First-principles data

| Formula | Space group | Case | Functional | Remark | Surface energy [J/m2] |
|---|---|---|---|---|---|
| L12 ScPd3 | Pm-3m | (111) face, 4.6 Å thick film | DFT-PBE | doubtful: it includes the strain energy of another functional's geometry | 1.43 |
| MgGeN2 | P3m1 | (11-20) face, 4.8 Å thick film | DFT-PBEsol | - | 1.41 |
| WN | P6_3/mmc | (10-10) face, 7.3 Å thick film | DFT-PBEsol | - | 1.37 |
| TiNiGe2 | Pmn2_1 | (100) face, 7.7 Å thick film | r²SCAN+rVV10 | doubtful: it includes the strain energy of another functional's geometry | 1.43 |
| AuCuSn2 | P-6m2 | (11-20) face, 8.5 Å thick film | DFT-PBEsol | - | 0.87 |
| Ta2VC3 | Immm | (010) surface, 8.7 Å film | DFT-PBEsol | - | 1.64 |
| Mo2N | P6_3/mmc | (10-10) face, 9.9 Å thick film | PET-OMat-S (machine-learned potential) | - | 2.43 |
| Mg5In | P-62m | (10-10) face, 9.6 Å thick film | DFT-PBEsol | - | 0.79 |
| LiGaGe | P6_3mc | (11-20) face, 4.2 Å thick film | DFT-PBEsol | - | 0.76 |
| In5As4Sb | I-4m2 | (100) surface, 8.8 Å film | PET-MAD-S 1.6+D3(BJ) (machine-learned potential) | - | 0.66 |
| Ca2CuO3 | Immm | (010) face, 5.7 Å thick film | MACE-MPA-0 (machine-learned potential) | - | 1.14 |
| Ti2SO | Imm2 | (010) face, 12.2 Å thick film | SevenNet-0 (machine-learned potential) | - | 0.59 |